{"compound": "SiPBr", "space_group": "Ima2", "method": "PET-MAD-S 1.6+D3(BJ) (machine-learned potential)", "remark": "doubtful: it relaxed to a cell whose proportions differ from the given one's by over 8%; without LO-TO splitting", "highest zone-center phonon [cm⁻¹]": 625}
{"compound": "YInN2", "space_group": "P4/mmm", "method": "PET-MAD-S 1.6 (machine-learned potential)", "remark": "without LO-TO splitting", "highest zone-center phonon [cm⁻¹]": 462}
{"compound": "AlB2-type scandium diboride", "space_group": "P6/mmm", "method": "DFT-r2SCAN", "remark": "without LO-TO splitting", "highest zone-center phonon [cm⁻¹]": 754}
{"compound": "ZrN", "space_group": "P63/mmc", "method": "rev-vdW-DF2", "remark": "without LO-TO splitting", "highest zone-center phonon [cm⁻¹]": 630}
{"compound": "Mn3PtNi2Sb3", "space_group": "P3m1", "method": "SevenNet-0 (machine-learned potential)", "remark": "without LO-TO splitting", "highest zone-center phonon [cm⁻¹]": 197}
{"compound": "Hf2Si2SeS", "space_group": "P4mm", "system": "uniaxial [001] strain of +1.5%", "method": "DFT-PBE", "remark": "without LO-TO splitting", "highest zone-center phonon [cm⁻¹]": 353}
{"compound": "TlSbO2", "space_group": "P4mm", "system": "biaxial ε_∥ = -2.25%, (001) plane", "method": "PBE+D3(BJ)", "remark": "without LO-TO splitting", "highest zone-center phonon [cm⁻¹]": 503}
{"compound": "Zn2SSe", "space_group": "P-4m2", "system": "+2.4% biaxial strain in the (110) plane", "method": "DFT-PBE", "remark": "without LO-TO splitting", "highest zone-center phonon [cm⁻¹]": 266}
{"compound": "Hf2CAs", "space_group": "R-3m", "method": "PET-OMAD-S (machine-learned potential)", "remark": "without LO-TO splitting", "highest zone-center phonon [cm⁻¹]": 522}
{"compound": "Pb4TeSe3", "space_group": "Pm-3m", "method": "DFT-PBE", "remark": "without LO-TO splitting", "highest zone-center phonon [cm⁻¹]": 95}
{"compound": "NiZnSe2", "space_group": "R-3m", "system": "biaxial ε_∥ = -1.6%, (0001) plane", "method": "DFT-PBE", "remark": "without LO-TO splitting", "highest zone-center phonon [cm⁻¹]": 205}
{"compound": "CdHgTe2", "space_group": "P-4m2", "system": "uniaxial [100] strain of -1%", "method": "Stillinger-Weber (force field)", "remark": "without LO-TO splitting", "highest zone-center phonon [cm⁻¹]": 195}
{"compound": "In8P6AsSb", "space_group": "Cm", "method": "PET-MAD-S 1.6 (machine-learned potential)", "remark": "without LO-TO splitting", "highest zone-center phonon [cm⁻¹]": 327}
{"compound": "LaScGa2O6", "space_group": "P4/mmm", "method": "DFT-PBE", "remark": "without LO-TO splitting", "highest zone-center phonon [cm⁻¹]": 790}
{"compound": "RuRhAl2", "space_group": "P4/mmm", "method": "DFT-PBEsol", "remark": "without LO-TO splitting", "highest zone-center phonon [cm⁻¹]": 357}
{"compound": "molybdenum disulfide (MoS2)", "system": "2D sheet", "method": "Stillinger-Weber (force field)", "remark": "without LO-TO splitting", "highest zone-center phonon [cm⁻¹]": 506}